PBE0@PBE gives Cs2RbF3 (I4/mmm) (+2.4% biaxial strain in the (110) plane) a calculated E_g of 7.7 eV.

DFT (r2SCAN) gives Cd5Ge3H (I4/mcm) a density of states within about 0.4 eV of the Fermi energy of 0.308 states/eV per atom.

DFT (LDA) gives ordered Ta0.5Nb0.5N (P4/mmm) a calculated E_g of 0.0 eV.

HSE03 predicts that MgCdZnO3 (Cm) (+4.5% shear strain between [010] and [001]) has a calculated E_g of 2.2 eV.

In experiments on Nb2O5 (phase not stated), the formation enthalpy is -455.2 kcal/mol (298 K, combustion calorimetry). DFT-PBE gives Nb2O5 (Pmmn) (remark: doubtful: it includes the strain energy of another functional's geometry) a formation enthalpy of -2.7 eV atom⁻¹.

DFT (LDA) predicts that CaNi4O8 (R-3m) (-2.4% biaxial strain in the (0001) plane) (remark: doubtful) has a density of states within about 0.4 eV of the Fermi energy of 0.526 states/eV per atom and a spin polarization near the Fermi level of 37.44 %.

DFT (r2SCAN) predicts that RuNiGe2 (Pmn21) has a unit cell dimension a of 3.165 Å, a b lattice parameter of 5.592 Å, a c-axis length of 6.372 Å, a crystal density of 8.982 g/cm^3, an average distance from each atom to its closest neighbor of 2.405 Å and a min. Ni–1NN distance of 2.418 Å.

DFT-PBE predicts that LaCuS2 (P21/c) (+2% uniaxial strain along [010]) has a reciprocal of the direction-averaged inverse hole effective mass of 0.508 mₑ, an E(ε) − E(0) of 2.676 meV per atom and an axial stress under uniaxial loading (tensile positive) of 2.026 GPa.

DFT (r2SCAN) predicts that W3HfSi5 (Cm) has a mean Hf-site bond distance (CN = 4) of 2.586 Å.

DFT (LDA) gives TiSi (Cmmm) (+1.5% biaxial strain in the (001) plane) (remark: without LO-TO splitting) a highest-frequency Γ mode without LO–TO splitting of 369 1/cm.

DFT-PBE gives SnPtS2Se2 (P2/m) (remark: doubtful: it includes the strain energy of another functional's geometry) a formation enthalpy of -0.3 eV atom⁻¹.

DFT-PBEsol predicts that YAlN2 (C2) has an electron effective mass of 0.66 mₑ.

DFT (r2SCAN) gives SnSi2 (P6/mmm) a crystal density of 4.778 g/cm^3, an average distance from each atom to its closest neighbor of 2.634 Å, a unit cell dimension a of 4.112 Å and a smallest separation between any tin atom and another atom of 3.153 Å.

PBE+D3(BJ) predicts that a two-dimensional structure of SnBiSbS4 (remark: doubtful) has a conduction band minimum below the vacuum level of 5.2 eV.

Experiment gives TiO2 (phase not stated) a Young's modulus of 280 GPa (typical, dense ceramic). Experiment gives TiO2 (rutile, P42/mnm) a shear modulus of 113.6 GPa (298 K). DFT (LDA) predicts that TiO2 (Fd-3m) has a shear modulus (VRH average) of 17.49 GPa and a polycrystalline Young's modulus (Hill) of 49.62 GPa.

PBE+D3 predicts that Na5PH2 (P4/mmm) has a formation enthalpy of -0.1 eV atom⁻¹.